DFT results

ZrB2 (P6/mmm), dissolved Ga, rich limits set by the pure elements or spontaneous vacancies, ignoring other compounds by RPBE on r2SCAN geometries (remark: not checked against measurements; may not be converged with the cell's size; this route is in doubt) -> activation energy for interstitial diffusion at equilibrium under Zr-rich conditions, referenced to the most stable site 10.90 eV, activation energy for interstitial diffusion at equilibrium under B-rich conditions, referenced to the most stable site 10.38 eV
MoP (P-6m2), dissolved Zn, rich limits set by the pure elements or spontaneous vacancies, ignoring other compounds by r²SCAN (remark: not checked against measurements) -> activation energy for interstitial diffusion at equilibrium under Mo-rich conditions, referenced to the most stable site 5.34 eV, activation energy for interstitial diffusion at equilibrium under P-rich conditions, referenced to the most stable site 4.74 eV
NbSi$_{2}$ (P6$_{2}$22), Pd impurity, rich limits from the elemental reference phases or the onset of spontaneous vacancy formation, neglecting secondary compound phases by PBEsol on r2SCAN geometries (remark: not checked against measurements) -> activation energy for interstitial diffusion at equilibrium under Nb-rich conditions, referenced to the most stable site 3.75 eV, activation energy for interstitial diffusion at equilibrium under Si-rich conditions, referenced to the most stable site 4.13 eV
MoC (P$\bar{6}$m2), Cr impurity, rich limits from the elemental reference phases or the onset of spontaneous vacancy formation, neglecting secondary compound phases by optB86b-vdW on r2SCAN geometries (remark: not checked against measurements) -> activation energy for interstitial diffusion at equilibrium under Mo-rich conditions, referenced to the most stable site 7.26 eV, activation energy for interstitial diffusion at equilibrium under C-rich conditions, referenced to the most stable site 7.71 eV
MoN (Pnma), Ge impurity, rich limits from the elemental reference phases or the onset of spontaneous vacancy formation, neglecting secondary compound phases by RPBE on r2SCAN geometries (remark: not checked against measurements; the perfect host can distort, which makes this less sure; this route is in doubt) -> activation energy for interstitial diffusion at equilibrium under Mo-rich conditions, referenced to the most stable site 6.28 eV, activation energy for interstitial diffusion at equilibrium under N-rich conditions, referenced to the most stable site 6.72 eV